BeZn3Te4 in P-43m / HSE06 / total magnetic moment per atom: 0.00 μB/atom